We ran DFT-HSE06 on K2Na2GaVN4 [P21/c] and found that its computed band gap is 2.82 eV. We ran DD-RSH-CAM with spin-orbit coupling on Be2SnSiAs4 [I-4] and found that its computed band gap is 1.23 eV. We ran learned potential, on a structure that it relaxed and DFT didn't on a (001)-oriented surface of Ni5InS2 [I4/mmm] and found that its adsorption energy of CO by a learned potential, on a structure that it relaxed and DFT didn't is -0.14 eV. When the (213) surface of Ca4MnSi3 [I4/mcm] is calculated with DFT-r2SCAN, the surface energy is 0.83 J/m². When a (100)-oriented surface of ScTiRu4AlSi [P4/mmm] is calculated with DFT-r2SCAN, the surface energy is 2.22 J/m². When a (10-11)-oriented surface of AcGe2 [P6/mmm] is calculated with r²SCAN+rVV10, the surface energy is 0.73 J/m². When Li5Hf3N6 [P31m] is calculated with DFT-r2SCAN, the net moment is 0.00 μB per atom. We ran r²SCAN+rVV10 on NaBiTe2 [C2/c] and found that its density is 6.20 g/cm³, its energy above competing phases is 43 meV/atom and its cohesive energy is 2.77 eV/atom. We ran DFT-r2SCAN on a (100)-oriented surface of BaPtSi3 [I4mm] and found that its work function is 3.55 eV. We ran r²SCANh on Ba6SrZnSn8O24 [Amm2] and found that its energy of formation is -2.33 eV per atom. We ran DFT-r2SCAN on Zn5I2O12 [R-3] and found that its bulk modulus is 139 GPa. We ran DFT-r2SCAN on BaCu9Ge4 [I4/mcm] and found that its density is 8.08 g/cm³, its energy above competing phases is -11 meV/atom, its cohesive energy is 3.92 eV/atom and its states at Fermi level is 0.18 per eV per atom.